Computed values

Crystal  Space group  Theory  Remark  Direct absorption onset at α = 1 μm⁻¹ [eV]  Calculated energy difference ΔE (absorption onset minus band gap) [eV]  Direct absorption onset at α = 10 μm⁻¹ [eV]  α_dir(589 nm) [per μm]  Ideal solar cell efficiency η (thickness L = 0.5 μm, direct absorption) [%]
C8H16Cl2O2Pt  C2/c  r2SCAN+rVV10 shifted to the HSE06 gap  -  4.38  0.04  4.62  0.00  0.0
Na4MgSi2Se6  C2  r2SCAN shifted to the HSE06 gap  -  3.78  0.02  4.10  0.00  0.3
triclinic Ba1 Co4 O12 Sr3  P1  r2SCAN+U shifted to the HSE06 gap  -  2.97  0.12  3.21  0.00  5.0
tetragonal Sr₂ZnSi₂O₇ (distrontium zinc disilicate)  P-42₁m  r2SCAN shifted to the HSE06 gap  -  6.41  0.60  7.40  0.00  0.0
C6H6IN  P32  r2SCAN+rVV10 shifted to the HSE06 gap  -  4.25  0.22  4.57  0.00  0.0
hexagonal Ce1 Cl4 Gd1 H2  P-6m2  r2SCAN+rVV10 shifted to the HSE06 gap  -  4.26  0.06  4.30  0.00  0.0
rhombohedral Br1 Cl4 K5  R-3m  r2SCAN+rVV10 shifted to the HSE06 gap  -  6.02  0.13  7.07  0.00  0.0
monoclinic K2 La1 S4 Y1  P2/m  r2SCAN+rVV10 shifted to the HSE06 gap  -  3.65  0.33  3.90  0.00  0.7
monoclinic Br6 In1 Na5  C2/m  r2SCAN+rVV10 shifted to the HSE06 gap  -  3.92  0.04  4.29  0.00  0.1
monoclinic Ac2 Np1 Rb2 S6  C2/m  r2SCAN+rVV10 shifted to the HSE06 gap  -  2.91  0.09  4.02  0.00  3.8
monoclinic F5 H8 In1 N2  C2/c  r2SCAN+rVV10 shifted to the HSE06 gap  -  7.65  0.39  8.20  0.00  0.0
NiPtF6  P-31c  r2SCAN+U shifted to the HSE06 gap  -  4.44  0.20  4.74  0.00  0.0
monoclinic Ba1 F2 Mn1 O4 P1  P2₁/c  r2SCAN+U shifted to the HSE06 gap  -  3.74  0.48  4.27  0.00  0.7
monoclinic C₇H₈Br₃N  P2₁/c  r2SCAN+rVV10 shifted to the HSE06 gap  -  3.45  0.06  3.54  0.00  1.5
triclinic C₁₅H₁₂N₄OS  P-1  r2SCAN+rVV10 shifted to the HSE06 gap  -  3.63  0.07  3.95  0.00  0.8
Rb3CaMn2Br9  P-3m1  r2SCAN+U+rVV10 shifted to the HSE06 gap  -  5.02  0.16  5.10  0.00  0.0
C10H18CaCl2F2N2O4  P21  r2SCAN+rVV10 shifted to the HSE06 gap  -  6.25  0.00  6.29  0.00  0.0
rhombohedral In6 O12 Te1  R-3  r2SCAN shifted to the HSE06 gap  -  3.50  0.63  4.21  0.00  2.7
trigonal Ca1 Ge1 O6 Se1  P-31c  r2SCAN shifted to the HSE06 gap  -  5.29  0.29  5.71  0.00  0.0
monoclinic F6 Hg1 Si1 Tl2  C2/m  r2SCAN shifted to the HSE06 gap+SOC  -  3.91  0.77  3.94  0.00  0.1
ZnSc2GeO6  R3  r2SCAN shifted to the HSE06 gap  -  5.46  0.17  6.11  0.00  0.0
tavorite-type vanadium fluorophosphate  -  r2SCAN+U shifted to the HSE06 gap  -  3.04  0.18  3.96  0.00  3.7
monoclinic Br6 K3 Na2 Tl1  C2/m  r2SCAN+rVV10 shifted to the HSE06 gap  -  4.63  0.05  5.16  0.00  0.0
trigonal Ac1 Mg1 O6 Re1  P312  r2SCAN shifted to the HSE06 gap  -  3.77  0.40  4.03  0.00  0.5
NaLiCO3  P-6  r2SCAN shifted to the HSE06 gap  -  7.35  0.81  8.39  0.00  0.0
TlPbCeCl6  P-31c  r2SCAN+U shifted to the HSE06 gap  -  6.18  1.34  7.46  0.00  0.0
triclinic C₁₃H₁₁N₃OS  P-1  r2SCAN+rVV10 shifted to the HSE06 gap  -  3.79  0.06  3.79  0.00  0.3
monoclinic O8 Ta1 Ti2 Y1  C2/m  r2SCAN shifted to the HSE06 gap  -  4.38  0.42  4.81  0.00  0.0
triclinic Dy2 O13 Te5  P-1  r2SCAN+rVV10 shifted to the HSE06 gap  4f levels left out  4.27  0.09  4.47  0.00  0.0
monoclinic Cl6 Mg1 Te1  C2/m  r2SCAN+rVV10 shifted to the HSE06 gap  -  3.69  0.46  3.77  0.00  0.5
C-type lutetium disilicate  -  r2SCAN shifted to the HSE06 gap  -  7.09  0.55  7.98  0.00  0.0
hilgardite-type Eu₂B₅O₉Br  -  r2SCAN shifted to the HSE06 gap  -  3.80  0.44  4.00  0.00  0.5